DFT results

compound & space group & theory & CIELAB lightness L* & color coordinate a* & CIELAB b* & C* (CIELAB color) \\
\hline
HgPd5P & P4/mmm & r2SCAN meta-GGA & 81 & -1 & 3 & 3 \\
ZrTi4Ni & P4/mmm & r2SCAN meta-GGA & 80 & 3 & 9 & 10 \\
CuNiSr2Ge4 & Amm2 & r2SCAN meta-GGA & 70 & 6 & -1 & 6 \\
Cu3La2Si5 & Ibam & r2SCAN meta-GGA & 80 & 0.00 & 2 & 2 \\
GaZn2Zr2 & Cmmm & r2SCAN meta-GGA & 75 & 3 & 0.00 & 3 \\
Ag3CuSc4 & P4/mmm & r2SCAN meta-GGA & 66 & 10 & 0.00 & 10 \\
Ag7SeS2F2 & Imm2 & r2SCAN meta-GGA & 54 & -2 & -6 & 7 \\
Hf3Mo2Pt & P-3m1 & r2SCAN meta-GGA & 81 & 0.00 & 6 & 6 \\
Ni9Zr2Sc & P4/mmm & r2SCAN meta-GGA & 84 & 1 & 3 & 3 \\
SnGaSr2 & P21/m & r2SCAN meta-GGA & 73 & 2 & 0.00 & 2 \\
SnZn2Y2 & Cmmm & r2SCAN meta-GGA & 76 & 2 & 3 & 4 \\
CuIr5Mg2B2 & P4/mbm & r2SCAN meta-GGA & 74 & 3 & 1 & 4 \\